Q: What does PBE give for zinc-blende GeC (space group F-43m)?
A: The mass density is 5.756 g/cm3, the mean nearest-neighbour (NN) spacing is 1.994 Å, the average distance from Ge to its 4 nearest neighbors is 1.994 Å and the average distance from C to its 4 nearest neighbors is 1.994 Å.